Simulation summary

Within r²SCAN+rVV10, the polar Pca2₁ phase of ZrO₂ with 3.12 cat.% Zn and compensating vacancies on 1.56% of O sites ((001) film at 0% biaxial strain, one quasi-random Zr31ZnO63 cell) is found to have a ⟨Z*⟩ of Zn of 2.42 e, a ⟨Z*⟩ of Zr of 5.35 e and a ⟨Z*⟩ of O of -2.67 e.
Within r²SCAN+rVV10, ZnO (wurtzite), Be content 25% of cation sites ((0001) film at 0% biaxial strain, one quasi-random Zn36Be12O48 cell) is found to have an average Born dynamical charge of Zn transverse to the c axis of 2.03 e, a mean Z*_zz of Zn (z ∥ c) of 2.11 e, an average Born dynamical charge of Be transverse to the c axis of 1.94 e, a mean Z*_zz of Be (z ∥ c) of 1.95 e, an average Born dynamical charge of O transverse to the c axis of -2.01 e and a mean Z*_zz of O (z ∥ c) of -2.07 e.
wurtzite ZnO with Be on 8.33% of the cation sites ((0001) film at -2% biaxial strain, one quasi-random Zn44Be4O48 cell) was studied in r²SCAN+rVV10, where its average Born dynamical charge of Zn transverse to the c axis equals 2.04 e, its mean Z*_zz of Zn (z ∥ c) equals 2.14 e, its average Born dynamical charge of Be transverse to the c axis equals 1.94 e, its mean Z*_zz of Be (z ∥ c) equals 2.02 e, its average Born dynamical charge of O transverse to the c axis equals -2.03 e and its mean Z*_zz of O (z ∥ c) equals -2.13 e.
ZnS (wurtzite), Ca content 16.7% of cation sites (stress-free, one quasi-random Zn40Ca8S48 cell) was studied in r²SCAN+rVV10, where its average Born dynamical charge of Zn transverse to the c axis equals 1.96 e, its mean Z*_zz of Zn (z ∥ c) equals 2.01 e, its average Born dynamical charge of Ca transverse to the c axis equals 2.15 e, its mean Z*_zz of Ca (z ∥ c) equals 2.36 e, its average Born dynamical charge of S transverse to the c axis equals -1.99 e and its mean Z*_zz of S (z ∥ c) equals -2.07 e.